Calculated properties

According to RPBE at r2SCAN's lattice, the Si_Al–N_i pair in AlN (charge +1, Cs symmetry) has a N–N bond length at the defect of 1.371 angstrom and an average distance between the defect Si atom and 4 neighboring N atoms of 1.744 angstrom.
According to HSE06 at r2SCAN's lattice, the N_O–N_O pair in rhombohedral LaAlO3 (charge +1, C1 symmetry) has a N–N bond length at the defect of 1.393 angstrom.
According to HSE06 at r2SCAN's lattice, the B_Ga–N_i pair in GaN (charge 0, Cs symmetry) has a N–N bond length at the defect of 1.351 angstrom and a shortest B–N bond length at the defect of 1.500 angstrom.